Simulation summary

Calculations on Sc2MgHfN (P4/mmm) with r2SCAN yield a density of states at the Fermi level with spin-orbit coupling of 0.41 per eV per atom and a cohesive energy with SOC of 4.95 eV atom⁻¹. With r2SCAN, we obtain for monoclinic Ag2 B2 S1 Se3 (C2, no. 5) a Pugh's ratio B/G of 3.66, a longitudinal sound velocity of 4.38 km s⁻¹, a transverse wave speed c_T of 1.96 km s⁻¹, a Debye sound velocity v_D of 2.21 km s⁻¹, a θ_Debye of 250 K and a minimum phonon thermal conductivity of 0.67 W m-1 K-1. With r²SCAN+rVV10, we obtain for triclinic C26H38N2 (P-1, no. 2) an electric field gradient V_zz at N of -10.9 ×10²¹ V/m², a quadrupole asymmetry parameter for nitrogen of 0.05, a magnitude of the N quadrupole coupling constant of 5.41 MHz and a N NQR frequency ν_NQR (highest line) of 4.12 MHz. Calculations on tetragonal Cu1 F4 Tl2 (I4/mmm, no. 139) with HSE06 yield a calculated minimum vertical gap between the valence and conduction bands of 4.13 eV and a calculated E_g (with SOC) of 3.56 eV. With r2SCAN, we obtain for tetragonal Na1 P1 Pd1 S4 (I4/mcm, no. 140) an average atomic basin volume of sodium from Bader analysis of 10.3 Å³, an average atomic basin volume of palladium from Bader analysis of 22.1 Å³, an average atomic basin volume of phosphorus from Bader analysis of 10.3 Å³ and an average atomic basin volume of sulfur from Bader analysis of 29.3 Å³. With r2SCAN, we obtain for tetragonal B1 C1 Ir1 Th1 (P4/nmm, no. 129) an average atomic basin volume of thorium from Bader analysis of 19.3 Å³, an average atomic basin volume of iridium from Bader analysis of 17.3 Å³, an average atomic basin volume of boron from Bader analysis of 5.3 Å³ and an average atomic basin volume of carbon from Bader analysis of 15.7 Å³. With r²SCAN+rVV10, we obtain for monoclinic Cl6 La1 Li1 Tl2 (P21/c, no. 14) an average atomic basin volume of lithium from Bader analysis of 3.7 Å³, an average atomic basin volume of thallium from Bader analysis of 31.3 Å³, an average atomic basin volume of lanthanum from Bader analysis of 20.2 Å³ and an average atomic basin volume of chlorine from Bader analysis of 31.8 Å³. Calculations on orthorhombic Cs2 Pd1 Po2 (Immm, no. 71) with r²SCAN+rVV10 shifted to the HSE06 gap yield a refractive index n (λ → ∞) of 2.80, an electronic part of the relative permittivity (ε_el) of 7.83, a n at 589 nm of 3.58, a birefringence Δn at long wavelengths of 1.042, a birefringence at 589 nm of 2.380 and a threshold energy for direct absorption of 1 per micrometer of 1.75 eV. Calculations on In4GaBr5 (I4/m) with HSE06 yield a calculated minimum vertical gap between the valence and conduction bands of 1.87 eV and a calculated E_g (with SOC) of 1.84 eV. Calculations on monoclinic N1 Ni1 Se1 (P21/c, no. 14) with r²SCAN+rVV10 yield an E_form of -0.12 eV atom⁻¹. With r2SCAN, we obtain for Sr2Rh2Al (C2/c) an interband imaginary permittivity ε″ at 3 eV of 9.8 and an interband imaginary permittivity ε″ at 5 eV of 4.2. Calculations on rhombohedral C2 Mn3 (R-3c, no. 167) with r2SCAN yield an interband imaginary permittivity ε″ at 0.5 eV of 33, an interband imaginary permittivity ε″ at 0.75 eV of 29, an interband imaginary permittivity ε″ at 1 eV of 28, an interband imaginary permittivity ε″ at 1.25 eV of 31, an interband imaginary permittivity ε″ at 1.5 eV of 27 and an interband imaginary permittivity ε″ at 2 eV of 24. Calculations on ScMg3 (P63/mmc) with r2SCAN yield an average atomic basin volume of scandium from Bader analysis of 18.6 Å³ and an average atomic basin volume of magnesium from Bader analysis of 22.9 Å³. Calculations on rhombohedral I1 Na1 Ni2 O6 (R3, no. 146) with HSE06 yield a calculated minimum vertical gap between the valence and conduction bands of 3.56 eV and a calculated E_g (with SOC) of 3.44 eV. With r2SCAN, we obtain for monoclinic Ba2 O6 Sc1 Tc1 (C2/m, no. 12) a Ba 5d PDOS at E_F (states/eV/Ba atom) of 0.031, a Sc 3d PDOS at E_F (states/eV/Sc atom) of 0.035, a Tc 4d PDOS at E_F (states/eV/Tc atom) of 0.94 and an O 2p PDOS at E_F (states/eV/O atom) of 0.11. With r²SCAN+U, we obtain for monoclinic Cl1 Cu4 Na1 O9 P2 (P21/c, no. 14) a net magnetization of 0.00 μ_B/atom.